Simulation summary

We ran r2SCAN+rVV10//rev-vdW-DF2 on an atomic N adlayer on Si-terminated C49-TiSi₂(021) (a < c < b) (slab cell with a surface area of 1.36 nm²) (remark: not checked against measurements; the surface itself rearranges; lies above a mixture of thinner and denser layers in rev-vdW-DF2; may be far too high, as forms that rebuild the surface were set aside) and found that its average formation energy per adsorbate at a coverage of 11.8 nm⁻², relative to gas-phase N₂ is -1.02 eV and its average formation energy per adsorbate at a coverage of 14.7 nm⁻², relative to gas-phase N₂ is -1.04 eV.
When SiCl/Mo(321) (slab cell with a surface area of 1.11 nm²) is calculated with RPBE//rev-vdW-DF2 (remark: at best metastable in rev-vdW-DF2), the mean formation energy per adsorbate at 0.9 per nm², referenced to SiH₄(g), HCl(g) and H₂(g) is -2.33 eV, the mean formation energy per adsorbate at 2.7 per nm², referenced to SiH₄(g), HCl(g) and H₂(g) is -2.27 eV, the mean formation energy per adsorbate at 3.6 per nm², referenced to SiH₄(g), HCl(g) and H₂(g) is -2.12 eV, the mean formation energy per adsorbate at 5.4 per nm², referenced to SiH₄(g), HCl(g) and H₂(g) is -2.02 eV and the mean formation energy per adsorbate at 10.8 per nm², referenced to SiH₄(g), HCl(g) and H₂(g) is -1.22 eV.
When C₂H₅ on CoAl(110) with mixed Al/Co termination (slab cell with a surface area of 0.91 nm²) is calculated with r2SCAN+rVV10//rev-vdW-DF2 (remark: not checked against measurements; the slab's lower magnetic state isn't used), the adsorbate formation energy averaged over the layer, 1.1 nm⁻², with chemical potentials set by CH₄(g) and H₂(g) is 0.90 eV, the adsorbate formation energy averaged over the layer, 2.2 nm⁻², with chemical potentials set by CH₄(g) and H₂(g) is 0.90 eV, the adsorbate formation energy averaged over the layer, 3.3 nm⁻², with chemical potentials set by CH₄(g) and H₂(g) is 0.94 eV, the adsorbate formation energy averaged over the layer, 4.4 nm⁻², with chemical potentials set by CH₄(g) and H₂(g) is 0.95 eV, the adsorbate formation energy averaged over the layer, 5.5 nm⁻², with chemical potentials set by CH₄(g) and H₂(g) is 1.14 eV and the adsorbate formation energy averaged over the layer, 6.6 nm⁻², with chemical potentials set by CH₄(g) and H₂(g) is 1.26 eV.
When NH/Pt(111) (slab cell with a surface area of 1.29 nm²) is calculated with optB88-vdW//rev-vdW-DF2, the adsorbate formation energy averaged over the layer, 0.8 nm⁻², with chemical potentials set by NH₃(g) and H₂(g) is 0.23 eV, the adsorbate formation energy averaged over the layer, 2.3 nm⁻², with chemical potentials set by NH₃(g) and H₂(g) is 0.31 eV, the adsorbate formation energy averaged over the layer, 4.7 nm⁻², with chemical potentials set by NH₃(g) and H₂(g) is 0.55 eV, the adsorbate formation energy averaged over the layer, 7.0 nm⁻², with chemical potentials set by NH₃(g) and H₂(g) is 0.83 eV and the adsorbate formation energy averaged over the layer, 14.8 nm⁻², with chemical potentials set by NH₃(g) and H₂(g) is 2.05 eV.
We ran r2SCAN+rVV10//rev-vdW-DF2 on SiF/Rh(111) (slab cell with a surface area of 1.01 nm²) (remark: the surface itself rearranges; the slab's lower magnetic state isn't used) and found that its mean formation energy per adsorbate at 11.9 per nm², referenced to HF(g), SiH₄(g) and H₂(g) is -2.90 eV.
We ran r2SCAN+rVV10//rev-vdW-DF2 on CH₃CH(CH₂)CH₃* on Al-terminated θ-CuAl₂(001) (slab cell with a surface area of 1.46 nm²) (remark: not checked against measurements) and found that its adsorbate formation energy averaged over the layer, 0.7 nm⁻², with chemical potentials set by CH₄(g) and H₂(g) is 2.30 eV, its adsorbate formation energy averaged over the layer, 1.4 nm⁻², with chemical potentials set by CH₄(g) and H₂(g) is 2.27 eV and its adsorbate formation energy averaged over the layer, 2.7 nm⁻², with chemical potentials set by CH₄(g) and H₂(g) is 2.23 eV.
We ran r2SCAN+rVV10//rev-vdW-DF2 on adsorbed layer of I atoms on Si-terminated NbSi₂(101̄2) (slab cell with a surface area of 1.53 nm²) (remark: not checked against measurements; the surface itself rearranges; at best metastable in rev-vdW-DF2) and found that its average formation energy per adsorbate at a coverage of 8.5 nm⁻², relative to gas-phase I2 is -1.15 eV.
We ran optB88-vdW//rev-vdW-DF2 on an adlayer of SiH on Si-terminated tetragonal MoSi2(112) (1.24 nm² cell) (remark: not checked against measurements; lies above a mixture of thinner and denser layers in rev-vdW-DF2) and found that its adsorbate formation energy averaged over the layer, 2.4 nm⁻², with chemical potentials set by SiH₄(g) and H₂(g) is -0.06 eV.
When an adsorbed layer of (CH₃)₃CN on Al-terminated Al₃Ta(110) (slab cell with a surface area of 1.86 nm²) is calculated with rev-vdW-DF2 (remark: not checked against measurements; the surface itself rearranges; at best metastable in rev-vdW-DF2; lies above a mixture of thinner and denser layers in rev-vdW-DF2; may be far too high, as forms that rebuild the surface were set aside), the mean formation energy per adsorbate at 4.8 per nm², referenced to CH₄(g), NH₃(g) and H₂(g) is 3.31 eV.
We ran RPBE//rev-vdW-DF2 on adsorbed layer of O atoms on Al/Sc-terminated Al₃Sc(111) (slab cell with a surface area of 1.16 nm²) (remark: not checked against measurements; lies above a mixture of thinner and denser layers in rev-vdW-DF2) and found that its average formation energy per adsorbate at a coverage of 3.4 nm⁻², relative to gas-phase O₂ is -4.15 eV, its average formation energy per adsorbate at a coverage of 6.9 nm⁻², relative to gas-phase O₂ is -4.14 eV and its average formation energy per adsorbate at a coverage of 10.3 nm⁻², relative to gas-phase O₂ is -4.19 eV.
When CHC/Ru(101̄5) (slab cell with a surface area of 1.35 nm²) is calculated with r2SCAN+rVV10//rev-vdW-DF2, the adsorbate formation energy averaged over the layer, 0.7 nm⁻², with chemical potentials set by CH₄(g) and H₂(g) is 1.45 eV, the adsorbate formation energy averaged over the layer, 3.0 nm⁻², with chemical potentials set by CH₄(g) and H₂(g) is 1.68 eV, the adsorbate formation energy averaged over the layer, 4.4 nm⁻², with chemical potentials set by CH₄(g) and H₂(g) is 1.82 eV, the adsorbate formation energy averaged over the layer, 5.9 nm⁻², with chemical potentials set by CH₄(g) and H₂(g) is 1.95 eV, the adsorbate formation energy averaged over the layer, 7.4 nm⁻², with chemical potentials set by CH₄(g) and H₂(g) is 2.09 eV and the adsorbate formation energy averaged over the layer, 8.1 nm⁻², with chemical potentials set by CH₄(g) and H₂(g) is 2.26 eV.
We ran r2SCAN+rVV10//rev-vdW-DF2 on a layer of C(ads) on (Mo,N)-terminated β-Mo₂N(001) (slab cell with a surface area of 1.08 nm²) (remark: not checked against measurements; the surface itself rearranges; may be far too high, as forms that rebuild the surface were set aside) and found that its adsorbate formation energy averaged over the layer, 8.3 nm⁻², with chemical potentials set by CH₄(g) and H₂(g) is 1.36 eV, its adsorbate formation energy averaged over the layer, 9.3 nm⁻², with chemical potentials set by CH₄(g) and H₂(g) is 1.47 eV and its adsorbate formation energy averaged over the layer, 11.1 nm⁻², with chemical potentials set by CH₄(g) and H₂(g) is 1.90 eV.
When atomic aluminum adsorbed as a layer on Ir(211) (slab cell with a surface area of 1.09 nm²) is calculated with RPBE//rev-vdW-DF2 (remark: not checked against measurements), the ΔE_f per adsorbate at 0.9 nm^-2 vs. Al(s), mean is -2.02 eV, the ΔE_f per adsorbate at 3.7 nm^-2 vs. Al(s), mean is -1.96 eV, the ΔE_f per adsorbate at 5.5 nm^-2 vs. Al(s), mean is -1.84 eV, the ΔE_f per adsorbate at 7.3 nm^-2 vs. Al(s), mean is -1.69 eV, the ΔE_f per adsorbate at 11.0 nm^-2 vs. Al(s), mean is -1.51 eV and the ΔE_f per adsorbate at 14.6 nm^-2 vs. Al(s), mean is -1.09 eV.
When bromine adatom layer on the silicon-terminated (112) surface of the tetragonal polymorph of WSi₂ (slab cell with a surface area of 1.24 nm²) is calculated with rev-vdW-DF2 (remark: not checked against measurements; the surface itself rearranges), the average formation energy per adsorbate at a coverage of 5.6 nm⁻², relative to gas-phase Br₂ is -1.82 eV, the average formation energy per adsorbate at a coverage of 6.4 nm⁻², relative to gas-phase Br₂ is -1.72 eV, the average formation energy per adsorbate at a coverage of 8.0 nm⁻², relative to gas-phase Br₂ is -1.56 eV and the average formation energy per adsorbate at a coverage of 9.6 nm⁻², relative to gas-phase Br₂ is -1.38 eV.
We ran RPBE//rev-vdW-DF2 on an adsorbed CH layer on Sc/Si-terminated ScSi(010) (lattice constants c < a < b) (slab cell with a surface area of 1.16 nm²) (remark: not checked against measurements; the program warned about an electronic state) and found that its adsorbate formation energy averaged over the layer, 0.9 nm⁻², with chemical potentials set by CH₄(g) and H₂(g) is 1.67 eV, its adsorbate formation energy averaged over the layer, 3.4 nm⁻², with chemical potentials set by CH₄(g) and H₂(g) is 1.73 eV, its adsorbate formation energy averaged over the layer, 5.2 nm⁻², with chemical potentials set by CH₄(g) and H₂(g) is 1.72 eV, its adsorbate formation energy averaged over the layer, 6.9 nm⁻², with chemical potentials set by CH₄(g) and H₂(g) is 1.77 eV, its adsorbate formation energy averaged over the layer, 7.7 nm⁻², with chemical potentials set by CH₄(g) and H₂(g) is 1.76 eV and its adsorbate formation energy averaged over the layer, 8.6 nm⁻², with chemical potentials set by CH₄(g) and H₂(g) is 1.82 eV.
We ran rev-vdW-DF2 on an adlayer of Cp on Si-terminated MnP-type RhSi(011) (axes b < a < c) (slab cell with a surface area of 1.58 nm²) (remark: not checked against measurements) and found that its adsorbate formation energy averaged over the layer, 5.1 nm⁻², with chemical potentials set by CH₄(g) and H₂(g) is 5.53 eV.